crystal & symmetry & case & theory & strong-absorption onset (α = 10 μm⁻¹) [eV] & reflectance at 589 nm [%] & RI at 589 nm & 589 nm extinction coefficient & RI at 193 nm & 193 nm extinction coefficient \\
\hline
YGeTaO6 & P312 & -3% biaxial strain in the (0001) plane & PBEsol & 4.406 & 14.60 & 2.236 & 0.000 & 2.094 & 0.880 \\